Crystal; Space group; Method; Remark; Result
ordered Ga0.5Al0.5As0.75P0.25; Cmm2; PET-OMAD-S (machine-learned potential); -; "arithmetic mean of the Voigt and Reuss shear moduli 37.49 GPa; isotropic Young's modulus in the Voigt–Reuss–Hill (VRH) scheme 95.12 GPa; VRH Poisson's ratio 0.269; Vickers hardness predicted by an empirical model 5.661 GPa; polycrystalline longitudinal elastic wave velocity vl 5.307 km/s; shear sound speed (polycrystalline) 2.985 km/s"
YHfRuIr; I4/mmm; MACE-MPA-0 (machine-learned potential); -; "arithmetic mean of the Voigt and Reuss shear moduli 64.11 GPa; isotropic Young's modulus in the Voigt–Reuss–Hill (VRH) scheme 169.8 GPa; Γ-point frequency of the computational cell's topmost phonon branch 188.2 cm-1; formation energy referenced to the P4/mmm phases of YHfIr2 and YHfRu2 -32.38 meV/atom; VRH Poisson's ratio 0.324; polycrystalline longitudinal elastic wave velocity vl 4.443 km/s"
BaSb; C2/m; PET-OMAD-S (machine-learned potential); -; "arithmetic mean of the Voigt and Reuss shear moduli 14.78 GPa; isotropic Young's modulus in the Voigt–Reuss–Hill (VRH) scheme 37.99 GPa; VRH Poisson's ratio 0.285; polycrystalline longitudinal elastic wave velocity vl 2.959 km/s; shear sound speed (polycrystalline) 1.622 km/s; Debye temperature from elastic constants 159.7 K"
Al8In; I4/mmm; PET-OMat-S (machine-learned potential); -; "arithmetic mean of the Voigt and Reuss shear moduli 18.26 GPa; isotropic Young's modulus in the Voigt–Reuss–Hill (VRH) scheme 50.05 GPa; second-order elastic constant C11 85.70 GPa; second-order elastic constant C12 56.90 GPa; second-order elastic constant C13 50.88 GPa; second-order elastic constant C33 90.12 GPa"
TiCo2Ni; P4/mmm; EAM (force field); -; "arithmetic mean of the Voigt and Reuss shear moduli 54.91 GPa; isotropic Young's modulus in the Voigt–Reuss–Hill (VRH) scheme 146.4 GPa; second-order elastic constant C11 181.5 GPa; second-order elastic constant C12 128.2 GPa; second-order elastic constant C13 128.3 GPa; second-order elastic constant C33 185.1 GPa"
ordered HgSe0.8Te0.2; R3m; Stillinger-Weber (force field); -; "arithmetic mean of the Voigt and Reuss shear moduli 17.07 GPa; isotropic Young's modulus in the Voigt–Reuss–Hill (VRH) scheme 45.84 GPa; second-order elastic constant C11 72.19 GPa; second-order elastic constant C12 37.06 GPa; second-order elastic constant C13 35.27 GPa; second-order elastic constant C33 78.01 GPa"
NbMo5; Cmmm; PET-OMAD-S (machine-learned potential); -; "arithmetic mean of the Voigt and Reuss shear moduli 84.75 GPa; isotropic Young's modulus in the Voigt–Reuss–Hill (VRH) scheme 227.7 GPa; VRH Poisson's ratio 0.343; polycrystalline longitudinal elastic wave velocity vl 5.921 km/s; shear sound speed (polycrystalline) 2.893 km/s; Debye temperature from elastic constants 386.8 K"
CdB2GeO6; R-3; DFT (PBEsol); -; "arithmetic mean of the Voigt and Reuss shear moduli 71.41 GPa; isotropic Young's modulus in the Voigt–Reuss–Hill (VRH) scheme 186.3 GPa; second-order elastic constant C11 352.2 GPa; second-order elastic constant C12 128.7 GPa; second-order elastic constant C13 98.86 GPa"
Fr5CuO2S; P4/mmm; DFT (PBEsol); -; "arithmetic mean of the Voigt and Reuss shear moduli 6.92 GPa; isotropic Young's modulus in the Voigt–Reuss–Hill (VRH) scheme 18.78 GPa; second-order elastic constant C11 36.61 GPa; second-order elastic constant C12 9.50 GPa; second-order elastic constant C13 15.99 GPa"
BaNb2O6; Pbam; DFT (PBEsol); -; "arithmetic mean of the Voigt and Reuss shear moduli 59.68 GPa; isotropic Young's modulus in the Voigt–Reuss–Hill (VRH) scheme 154.7 GPa; VRH Poisson's ratio 0.296; polycrystalline longitudinal elastic wave velocity vl 6.033 km/s; shear sound speed (polycrystalline) 3.248 km/s"
CaPbTe2; R-3m; PET-OMat-S (machine-learned potential); -; "arithmetic mean of the Voigt and Reuss shear moduli 21.20 GPa; isotropic Young's modulus in the Voigt–Reuss–Hill (VRH) scheme 53.38 GPa; second-order elastic constant C11 61.77 GPa; second-order elastic constant C12 19.00 GPa; second-order elastic constant C13 28.14 GPa; second-order elastic constant C33 58.44 GPa"
ordered Ga0.5Al0.5BAs2; Amm2; PET-OMAD-S (machine-learned potential); -; "arithmetic mean of the Voigt and Reuss shear moduli 54.65 GPa; isotropic Young's modulus in the Voigt–Reuss–Hill (VRH) scheme 136.8 GPa; VRH Poisson's ratio 0.251; Vickers hardness predicted by an empirical model 8.253 GPa; polycrystalline longitudinal elastic wave velocity vl 5.829 km/s; shear sound speed (polycrystalline) 3.360 km/s"
Ti6In2O; P-3m1; HISS; doubtful: the cell is unstable against strain in DFT; "arithmetic mean of the Voigt and Reuss shear moduli 83.71 GPa; isotropic Young's modulus in the Voigt–Reuss–Hill (VRH) scheme 210.0 GPa; second-order elastic constant C11 255.4 GPa; second-order elastic constant C12 88.93 GPa; second-order elastic constant C13 74.97 GPa; second-order elastic constant C33 295.5 GPa"
Mg5Pt3; Cmmm; PET-OMat-S (machine-learned potential); -; "arithmetic mean of the Voigt and Reuss shear moduli 35.06 GPa; isotropic Young's modulus in the Voigt–Reuss–Hill (VRH) scheme 93.23 GPa; VRH Poisson's ratio 0.330; polycrystalline longitudinal elastic wave velocity vl 3.985 km/s; shear sound speed (polycrystalline) 2.009 km/s; Debye temperature from elastic constants 261.4 K"
YAlSn; P-6m2; PET-OMat-S (machine-learned potential); -; "arithmetic mean of the Voigt and Reuss shear moduli 24.10 GPa; isotropic Young's modulus in the Voigt–Reuss–Hill (VRH) scheme 64.45 GPa; second-order elastic constant C11 103.2 GPa; second-order elastic constant C12 67.83 GPa; second-order elastic constant C13 47.67 GPa; second-order elastic constant C33 76.98 GPa"
Sc3Zr2TiCo6; Cmmm; PET-OMat-S (machine-learned potential); -; "arithmetic mean of the Voigt and Reuss shear moduli 52.66 GPa; isotropic Young's modulus in the Voigt–Reuss–Hill (VRH) scheme 138.0 GPa; Γ-point frequency of the computational cell's topmost phonon branch 281.4 cm-1; formation energy referenced to the P4/mmm phases of ScTiCo2 and ScZrCo2 9.722 meV/atom; VRH Poisson's ratio 0.310; polycrystalline longitudinal elastic wave velocity vl 5.438 km/s"
FrCsPb2F6; Fm-3m; PET-MAD-S 1.6+D3(BJ) (machine-learned potential); -; "arithmetic mean of the Voigt and Reuss shear moduli 17.39 GPa; isotropic Young's modulus in the Voigt–Reuss–Hill (VRH) scheme 46.30 GPa; Γ-point frequency of the computational cell's topmost phonon branch 460.4 cm-1; VRH Poisson's ratio 0.331; polycrystalline longitudinal elastic wave velocity vl 3.243 km/s; shear sound speed (polycrystalline) 1.630 km/s"
Sc4SbAs3; Pm-3m; DFT-LDA; -; "arithmetic mean of the Voigt and Reuss shear moduli 53.51 GPa; isotropic Young's modulus in the Voigt–Reuss–Hill (VRH) scheme 134.4 GPa; Γ-point frequency of the computational cell's topmost phonon branch 303.5 cm-1; formation energy referenced to the Fm-3m phases of ScSb and ScAs 50.73 meV/atom; VRH Poisson's ratio 0.256; polycrystalline longitudinal elastic wave velocity vl 5.514 km/s"
AlSc4InN6; P3m1; PET-OMAD-S (machine-learned potential); -; "arithmetic mean of the Voigt and Reuss shear moduli 135.2 GPa; isotropic Young's modulus in the Voigt–Reuss–Hill (VRH) scheme 329.9 GPa; second-order elastic constant C11 388.7 GPa; second-order elastic constant C12 107.7 GPa; second-order elastic constant C13 90.21 GPa; second-order elastic constant C33 411.9 GPa"
Pt5Cd; Cmmm; PET-OMAD-S (machine-learned potential); -; "arithmetic mean of the Voigt and Reuss shear moduli 61.33 GPa; isotropic Young's modulus in the Voigt–Reuss–Hill (VRH) scheme 168.7 GPa; VRH Poisson's ratio 0.376; polycrystalline longitudinal elastic wave velocity vl 3.976 km/s; shear sound speed (polycrystalline) 1.775 km/s; Debye temperature from elastic constants 239.3 K"
SrPdF6; Fm-3m; DFT (PBEsol); -; "arithmetic mean of the Voigt and Reuss shear moduli 18.26 GPa; isotropic Young's modulus in the Voigt–Reuss–Hill (VRH) scheme 48.95 GPa; second-order elastic constant C11 130.3 GPa; second-order elastic constant C12 11.38 GPa; second-order elastic constant C44 5.89 GPa"
half-Heusler VCoGe; -; DFT (PBEsol); -; "arithmetic mean of the Voigt and Reuss shear moduli 95.28 GPa; isotropic Young's modulus in the Voigt–Reuss–Hill (VRH) scheme 245.9 GPa; second-order elastic constant C11 317.1 GPa; second-order elastic constant C12 135.1 GPa; second-order elastic constant C44 98.23 GPa"
SrPb5S6; C2/m; PET-OMat-S (machine-learned potential); -; "arithmetic mean of the Voigt and Reuss shear moduli 26.90 GPa; isotropic Young's modulus in the Voigt–Reuss–Hill (VRH) scheme 68.63 GPa; VRH Poisson's ratio 0.276; polycrystalline longitudinal elastic wave velocity vl 3.605 km/s; shear sound speed (polycrystalline) 2.007 km/s; Debye temperature from elastic constants 221.1 K"
CsHgInF6; P312; PET-MAD-S 1.6 (machine-learned potential); -; "arithmetic mean of the Voigt and Reuss shear moduli 7.21 GPa; isotropic Young's modulus in the Voigt–Reuss–Hill (VRH) scheme 19.85 GPa; second-order elastic constant C11 48.66 GPa; second-order elastic constant C12 37.62 GPa; second-order elastic constant C13 17.73 GPa; second-order elastic constant C33 25.34 GPa"